DFT results

We ran r²SCAN on I substituting for S (IS) in HfZrCS [P63mc] (1 in 8) and found that its lattice parameter a is 3.423 angstrom, its c lattice constant is 12.28 angstrom, its average bond length at the dopant site (6 nearest neighbors) is 2.835 angstrom and its change in average atomic volume is 2.557 %.
We ran r2SCAN+D3(BJ) on Ga2TeSe [P3m1] and found that its lattice parameter a is 3.921 angstrom and its c lattice constant is 24.64 angstrom.